Calculations on Mo(CO)6 on CO-precovered (8.5 nm⁻²) Si-terminated tetragonal MoSi2(112) (1.65 nm² cell) with rev-vdW-DF2 (remark: the surface itself rearranges; the layer rearranges into a lower form than its reference; an adsorbed state may be short-lived; may include a further rebuilding of the surface; the layer is metastable) yield a nearest-neighbour Mo_ads–Si_surf distance of 2.81 Å, a nearest-neighbour O_ads–Si_surf distance of 1.70 Å, a nearest-neighbour C_ads–Si_surf distance of 1.86 Å, a maximum Mo–C bond distance in the adsorbate of 2.30 Å and a maximum C–O bond distance in the adsorbate of 1.40 Å.
Calculations on the MoBr2 adsorbate on the silicon-terminated (110) face of Mo3Si already covered by 17.7 additional silicon atoms per square nanometer (1.35 nm² cell) with rev-vdW-DF2 (remark: the surface itself rearranges; the search may have missed a lower arrangement of the layer) yield a nearest-neighbour Mo_ads–Si_surf distance of 2.42 Å, a shortest bond from adsorbate Mo to surface Mo of 3.31 Å, a nearest-neighbour Br_ads–Si_surf distance of 2.44 Å and a maximum Mo–Br bond distance in the adsorbate of 2.77 Å.